Simulation summary

According to r2SCAN, an In atom (bonded to 5 O; to 6 O without the defect; 2.39 Å from the defect) at an O vacancy (charge +2; the missing O was bonded to 3 In; nearest metals In at 2.3 Å, In at 2.3 Å, In at 2.4 Å, Zn at 3.1 Å and In at 3.6 Å) in amorphous In-Zn oxide (In:Zn = 2:1) (remark: such values missed their lab check, which had only other elements; a learned potential made the glass) has a quadrupole coupling C_Q of ¹¹⁵In of 259 MHz and a field-gradient asymmetry η of 0.46.
At the LAK on r2SCAN geometries level, an In atom (bonded to 6 O; 3.45 Å from the defect) at an O vacancy holding one H (charge +1; as H on metal; the missing O was bonded to 3 In and 1 Zn; nearest metals In at 2.0 Å, Zn at 2.3 Å, In at 2.4 Å, In at 2.5 Å and Zn at 2.8 Å) in amorphous In-Ga-Zn-O (In:Ga:Zn = 2:1:3) (remark: such values missed their lab check, which had only other elements; a learned potential made the glass) shows a quadrupole coupling C_Q of ¹¹⁵In of -225 MHz.
At the LAK on r2SCAN geometries level, an In atom (bonded to 6 O; 3.78 Å from the defect) at an O vacancy holding one H (charge -1; as H on metal; the missing O was bonded to 2 In and 2 Zn; nearest metals Zn at 1.9 Å, In at 2.1 Å, Zn at 2.4 Å, In at 2.5 Å and Zn at 2.9 Å) in a-InZnO (In:Zn = 1:2) (remark: such values missed their lab check, which had only other elements; a learned potential made the glass; it may ionize in a larger cell; metals trap two of the electrons, and in HSE06 such forms are almost never as stable as charge +1; includes a lasting rearrangement of the glass; the sign means little, as η is near 1) shows a quadrupole coupling C_Q of ¹¹⁵In of 99 MHz.
According to r2SCAN, an In atom (bonded to 5 O; 3.54 Å from the defect) at two interstitial H from a split H2 (charge 0; as one H on metal and a hydroxyl; the metals nearest to either H are Zn at 1.7 Å, Zn at 1.8 Å, In at 2.7 Å, Zn at 2.7 Å and Zn at 2.7 Å) in amorphous In-Ga-Zn-O (In:Ga:Zn = 5:1:6) (remark: such values missed their lab check, which had only other elements; a learned potential made the glass) has a quadrupole coupling C_Q of ¹¹⁵In of 181 MHz and a field-gradient asymmetry η of 0.27.
According to LAK on r2SCAN geometries, an In atom (bonded to 5 O; 3.25 Å from the defect) at interstitial H (charge -1; as H on metal; nearest metals Zn at 1.7 Å, Zn at 1.8 Å, Ga at 3.1 Å, Zn at 3.1 Å and Ga at 3.2 Å) in amorphous In-Ga-Zn-O (In:Ga:Zn = 3:2:1) (remark: such values missed their lab check, which had only other elements; a learned potential made the glass; usually not the lowest form at this charge; the sign means little, as η is near 1) has a quadrupole coupling C_Q of ¹¹⁵In of 150 MHz.
According to HSE06 on r2SCAN geometries, an In atom (bonded to 4 O; 2.94 Å from the defect) at interstitial H (charge +1; as a hydroxyl; nearest metals In at 2.4 Å, In at 2.7 Å, In at 2.8 Å, In at 2.9 Å and In at 3.7 Å) in amorphous In2O3 (a-In2O3) (remark: such values missed their lab check, which had only other elements; a learned potential made the glass) has a quadrupole coupling C_Q of ¹¹⁵In of 234 MHz.
According to LAK on r2SCAN geometries, an In atom (bonded to 6 O; 3.32 Å from the defect) at interstitial H (charge -1; as H on metal; nearest metals Zn at 1.7 Å, In at 2.0 Å, Zn at 2.5 Å, Zn at 3.2 Å and In at 3.3 Å) in a-InZnO (In:Zn = 5:1) (remark: such values missed their lab check, which had only other elements; a learned potential made the glass; usually not the lowest form at this charge) has a quadrupole coupling C_Q of ¹¹⁵In of 122 MHz.
According to r2SCAN, an In atom (bonded to 7 O; 2.95 Å from the defect) at interstitial H (charge -1; as H on metal; nearest metals Zn at 1.6 Å, In at 1.9 Å, Ga at 2.8 Å, In at 2.9 Å and Ga at 3.0 Å) in amorphous In-Ga-Zn oxide (In:Ga:Zn = 4:1:1) (remark: such values missed their lab check, which had only other elements; a learned potential made the glass; usually not the lowest form at this charge; includes a lasting rearrangement of the glass) has a quadrupole coupling C_Q of ¹¹⁵In of 236 MHz and a field-gradient asymmetry η of 0.86.
At the r2SCAN level, an In atom (bonded to 5 O; 3.51 Å from the defect) at an O vacancy (charge +2; the missing O was bonded to 2 In and 1 Ga; nearest metals Ga at 2.1 Å, In at 2.2 Å, In at 2.3 Å, In at 3.2 Å and Zn at 3.3 Å) in amorphous In-Ga-Zn-O (In:Ga:Zn = 3:1:1) (remark: such values missed their lab check, which had only other elements; a learned potential made the glass; includes a lasting rearrangement of the glass) shows a quadrupole coupling C_Q of ¹¹⁵In of -255 MHz and a field-gradient asymmetry η of 0.44.
According to r2SCAN, an In atom (bonded to 5 O; to 6 O without the defect; 2.75 Å from the defect) at interstitial H (charge -1; as a hydroxyl; nearest metals Ga at 2.4 Å, In at 2.5 Å, In at 2.7 Å, In at 2.7 Å and In at 2.8 Å) in amorphous In-Ga oxide (In:Ga = 2:1) (remark: such values missed their lab check, which had only other elements; a learned potential made the glass; metals trap two of the electrons, and in HSE06 such forms are almost never as stable as charge +1) has a quadrupole coupling C_Q of ¹¹⁵In of 191 MHz and a field-gradient asymmetry η of 0.48.